First-principles data

| Crystal | Space group | System | Theory | Result |
|---|---|---|---|---|
| Ag3Pt | #221 | Ga_Ag, 1 in every 24 substituted | hybrid DFT (HSE06) | average DOS within approximately ±0.4 eV of the Fermi level 0.198 states/eV per atom |
| Fe2Nb | #227 | Zn_Fe, 1 in every 16 substituted | HSEsol | average DOS within approximately ±0.4 eV of the Fermi level 0.674 states/eV per atom; degree of spin polarisation around EF 34.66 %; maximum site-projected spin moment 2.789 Bohr magnetons |
| AlCrTiC | #187 | V_C^0, 32-atom supercell | HISS | average DOS within approximately ±0.4 eV of the Fermi level 0.230 states/eV per atom; degree of spin polarisation around EF -15.73 %; total spin magnetic moment of the cell 17.77 Bohr magnetons; maximum site-projected spin moment 2.737 Bohr magnetons |
| Pt2Pd3 | I4/mmm | - | DFT (r2SCAN) | average DOS within approximately ±0.4 eV of the Fermi level 1.598 states/eV per atom |
| MAX-phase GaTi2N | - | C_N, 25% C substitution | WC | average DOS within approximately ±0.4 eV of the Fermi level 0.428 states/eV per atom |
| filled skutterudite Fe4NdP12 | - | - | SOGGA11 | average DOS within approximately ±0.4 eV of the Fermi level 0.923 states/eV per atom; degree of spin polarisation around EF 28.15 %; maximum site-projected spin moment 2.888 Bohr magnetons |
| SnAl2Sr3Ge | #44 | - | hybrid DFT (HSE06) | average DOS within approximately ±0.4 eV of the Fermi level 0.245 states/eV per atom |
| diyttrium carbide electride | #166 | O_i^0, 36-atom supercell | DFT (LDA) | average DOS within approximately ±0.4 eV of the Fermi level 0.781 states/eV per atom |
| TaWSe4 | P-6m2 | neutral Se-on-W antisite, 24-atom cell | rev-vdW-DF2 | average DOS within approximately ±0.4 eV of the Fermi level 0.539 states/eV per atom |
| In5S8 | #119 | - | DFT (r2SCAN) | average DOS within approximately ±0.4 eV of the Fermi level 0.714 states/eV per atom |
| VHf2C3 | #139 | P_C (next to 2 Hf and 4 V), 1 in every 15 substituted | r2SCAN+SOC | average DOS within approximately ±0.4 eV of the Fermi level 0.304 states/eV per atom |
| PtNbS3Se | #6 | - | rev-vdW-DF2 | average DOS within approximately ±0.4 eV of the Fermi level 0.402 states/eV per atom |
| SnGe13 | #1 | - | hybrid DFT (HSE06) | average DOS within approximately ±0.4 eV of the Fermi level 0.010 states/eV per atom |
| Ti2HfCN2 | P-3m1 | Zr substituting for Hf, 25% Zr | optB88-vdW | average DOS within approximately ±0.4 eV of the Fermi level 0.342 states/eV per atom |
| Mn3CrTa2 | #166 | vanadium incorporated on the tantalum sublattice, 1 in every 8 substituted | DFT (PBEsol) | average DOS within approximately ±0.4 eV of the Fermi level 1.294 states/eV per atom; degree of spin polarisation around EF 7.85 %; total spin magnetic moment of the cell 9.321 Bohr magnetons; maximum site-projected spin moment 0.777 Bohr magnetons |
| AuYMg2 | #216 | - | DFT (PBEsol) | average DOS within approximately ±0.4 eV of the Fermi level 0.522 states/eV per atom |